First-principles data

r2SCAN with HSE06 band edges gives Nb on the Ga site (Nb_Ga) in Al7GaN8 (Cm) (an ordered alloy, in the growth that favours it most, with chemical potentials relative to the elements of -1.36 eV for Nb and -0.01 eV for Ga) (remark: not checked against measurements) a charge-state +2 formation energy (E_F at the VB maximum) of -2.95 eV, a charge-state +1 formation energy (E_F at the VB maximum) of -0.09 eV, a charge-state 0 formation energy (E_F at the VB maximum) of 3.52 eV, a charge-state -1 formation energy (E_F at the VB maximum) of 8.59 eV, a charge-state -2 formation energy (E_F at the VB maximum) of 14.48 eV and an E_form (E_F at midgap) of 2.28 eV.
r2SCAN+rVV10 on rev-vdW-DF2 geometries predicts that an ordered monolayer of the aminosilane C15H36N2Si (O-H* + R-SiMe2(NMe2) → O-SiMe2R* + HNMe2, R = 11-aminoundecyl) on α-SiO2(0001) (quartz) bearing 9.7 geminal Si-OH groups per nm² (remark: not checked against measurements; a small difference, which magnifies errors) has a reaction energy ΔE_r per molecule inserted into the monolayer (from 1.95 to 2.44 molecules/nm², negative if downhill) of -0.9 eV and a reaction energy ΔE_r per molecule inserted into the monolayer (from 2.44 to 3.25 molecules/nm², negative if downhill) of -0.5 eV.